DFT results

DFT (PBE) gives NiBe2B2 (space group Pnnm) a magnetic moment of 0.00 μB per atom.
r²SCAN+rVV10 predicts that Cd2AsCl2 (space group P21/c, monoclinic) has a density of 4.83 g/cm³, an energy above competing phases of 3 meV/atom and a cohesive energy of 2.58 eV/atom.
r²SCAN+D4 predicts that AsI3 (space group C2/c, monoclinic) has a formation energy of -0.19 eV per atom. In experiments on AsI3 (R-3), the formation enthalpy is -13.7 kcal/mol (298 K).
hybrid DFT (HSE06) predicts that KPF6 (space group Cmc21, orthorhombic) has a computed band gap of 10.08 eV.
DFT (r2SCAN) gives ScRu2Cu3Zn4 (space group P4/mmm, tetragonal) a bulk modulus of 143 GPa.
PBE0 predicts that HeNaCl (space group F-43m) has a volume of 19.1 Å³ per atom.
DFT (r2SCAN) gives ScNbN2 (space group R-3m, rhombohedral) a volume of 10.9 Å³ per atom.
DFT (PBE) gives KBiS2 (space group Fd-3m, cubic) a magnetic moment of 0.00 μB per atom.